DFT results

## IrSi2 (#189), fixed IrGa2 cell
DFT-PBEsol results
average DOS within approximately ±0.2 eV of the Fermi level: 0.596 states/eV per atom